formula, symmetry, system, functional, average nearest-neighbour interatomic distance [Å], geometric slab thickness excluding atomic radii [Å], separation of the closest pair of atoms [Å]
tetragonal ordered Ga0.2Al0.8P (1 0 0) surface, I-4, d_slab = 8.7 Å, DFT-PBE, 2.328, 7.922, 2.313
α-RbC2N3 (0 1 0) surface, -, d_slab = 9.8 Å, DFT-PBEsol, 1.484, 8.154, 1.176
CdZnO2, Pmc21, "(010) surface, 12.1 Å film", DFT-PBE, 2.032, 9.960, 1.971
orthorhombic PtNiGe2 (0 1 0) surface, Pmn21, d_slab = 16.7 Å, DFT-PBE, 2.444, 15.88, 2.430